Calculated properties

crystal	symmetry	theory	formation energy [eV/atom]
Bi2AlGa	P6_3mc	r2SCAN+D3(BJ)	0.23
In3Se2S	P3m1	PET-OMat-S+D3(BJ) (machine-learned potential)	-0.52